crystal  symmetry  system  theory  mean atomic volume [Å³/atom]
IrCoCu2Al6  P-3m1  P-3m1 order with 33% unlike pairs  r2SCAN  15